Simulation summary

DFT (PBEsol) predicts that NiNbAs in #189 has a calculated density of 8.994 g/cm^3, a mean nearest-neighbor separation of 2.423 Å, a lattice parameter a of 6.125 Å, a c of 3.861 Å and an avg. NN distance at the Ni site (4 neighbors) of 2.402 Å.
DFT (r2SCAN) gives PuRbCO₅ in #194 a magnetic moment per atom of 0.38 μB per atom.
GAM gives Ga6AlP6Sb in R3m (remark: doubtful: it includes the strain energy of another functional's geometry) a heat of formation of -0.23 eV per atom.
hybrid DFT (HSE06) gives Fe2Pt2PdMn2Ni in C2/m (remark: doubtful: it relaxed to a cell whose proportions differ from the given one's by over 8%) a D(E) averaged from about 0.2 eV below to about 0.2 eV above E_F of 0.209 states/eV per atom, a spin polarisation in the vicinity of the Fermi level of 12.71 %, an isotropic shear modulus μ (Hill approximation) of 43.08 GPa, a Hill-averaged Young's modulus of 117.8 GPa, a highest spin moment of any atom of 4.301 Bohr magnetons and a Hill-averaged Poisson ratio of 0.367.
DFT (PBEsol) predicts that ordered LuAs₀.₅Sb₀.₅ in #166 has a D(E) averaged from about 0.2 eV below to about 0.2 eV above E_F of 0.158 states/eV per atom and a mean magnitude of the group velocity on the Fermi surface of 7.576 10⁵ m/s.
BEEF-vdW gives Al₅Zn₃Sr₂ in #115 (remark: doubtful) a D(E) averaged from about 0.2 eV below to about 0.2 eV above E_F of 0.357 states/eV per atom.
PET-OMAD-S (machine-learned potential) gives ordered Ba₀.₅Sr₀.₅RuO₃ in #194 a cell volume per atom of 12.8 A^3/atom.
DFT (PBEsol) gives Co₅W in #65 (keeping the MnCo₅ lattice) a mean nearest-neighbor separation of 2.417 Å and an avg. NN distance at the W site (12 neighbors) of 2.479 Å.
optB86b-vdW predicts that Mn4CoPtNi4 in P4/m (+3% biaxial strain in the (001) plane) (remark: not the ground state) has a D(E) averaged from about 0.2 eV below to about 0.2 eV above E_F of 1.004 states/eV per atom, a spin polarisation in the vicinity of the Fermi level of 12.81 % and a highest spin moment of any atom of 3.138 Bohr magnetons.
BEEF-vdW gives CuNi₃O in #221 a calculated band gap E_g of 0.00 eV.
PET-OMAD-S+D3(BJ) (machine-learned potential) gives Pt₂SnHfS₈ in #12 (C2/m site ordering, fraction of unlike pairs = 33%) an energy per atom referenced to the C2/m-ordered phase with 67% unlike pairs of -26.57 meV atom⁻¹.
HSE06+D3 predicts that ordered Al₀.₂₅Ga₀.₇₅Te₀.₇₅Se₀.₂₅ in #8 ((001) plane strained biaxially by -0.5%) has a calculated direct band gap of 1.611 eV, an elastic strain energy of 0.478 meV atom⁻¹ and a mean in-plane stress σ_∥ (positive = tensile) of -0.487 GPa.
hybrid DFT (HSE06) gives Ga₅Co₄Rh in #123 (remark: doubtful: it includes the strain energy of another functional's geometry) a heat of formation of -0.31 eV per atom.
HSEsol predicts that Al₂Ni₄ZrSc in #187 has a cell volume per atom of 14.0 A^3/atom.
optB88-vdW predicts that Sr3Pd3Ga2Sn in Ima2 (remark: doubtful: it includes the strain energy of another functional's geometry) has a ΔE vs. Amm2 order of -6.537 meV atom⁻¹.
DFT (PBEsol) predicts that AuIF₆ in #225 (remark: without LO-TO splitting) has a highest optical phonon frequency at Γ of 441 cm-1.